We ran r2SCAN+rVV10 on Si2Cl6 adsorbed on Ir(111), with a quarter layer of O in fcc hollows (2×2) (coverage 0.98 per nm², intact) (remark: at best metastable, as a reacted form is lower in r2SCAN+rVV10) and found that its shortest adsorbate–surface Cl–Ir distance is 2.71 Å, its largest Si-Cl bond length change, adsorbed minus free molecule is 0.053 Å and its largest change in silicon-silicon bond length on adsorption is 0.041 Å.